Formula & Symmetry & System & Method & Voronoi atomic spin population ρ [electrons] \\
\hline
diamond cubic Si & Fd-3m & Zn on Si's site next to interstitial Fe, charge -1, spin 3/2, about C3v symmetry, nucleus: Si with 4 Si at 2.34 to 2.36 Å, 4.8 Å from the atom with the most spin, mean of 3 alike & r²SCAN on HSE06 geometries & 0.011 \\